RhNbP [Pnma], r2SCAN structure, axes b < a < c; PBEsol + Boltzmann transport with a constant mean free path (remark: the same calculation in r2SCAN missed its lab check; a component's sign depends on the scattering that is assumed); ordinary R<sub>H</sub> (B ∥ a, B → 0, 295 K): -0.276 ×10⁻¹⁰ m³/C; ordinary R<sub>H</sub> at 295 K (H ∥ b, low-field limit, negative if electron-like): -5.52 ×10⁻¹⁰ m³/C; ordinary part of the weak-field Hall coefficient at 295 K for H//c (R<sub>H</sub> < 0 if electron-like): -2.03 ×10⁻¹⁰ m³/C; ordinary Hall effect (OHE) coefficient averaged over orientations at 295 K (weak field, negative for electrons): -2.61 ×10⁻¹⁰ m³/C
B20 AlPd, r2SCAN structure; PBEsol + Boltzmann transport with a constant relaxation time (remark: the same calculation in r2SCAN missed its lab check on Hall coefficients for a constant mean free path); ordinary Hall coefficient for ω<sub>cτ</sub> ≪ 1 at 295 K (R<sub>H</sub> < 0 for electrons): 2.69 ×10⁻¹⁰ m³/C